Zr8C3O2 (C2/m) / r2SCAN meta-GGA / ρ(300 K): 90.2 μΩ cm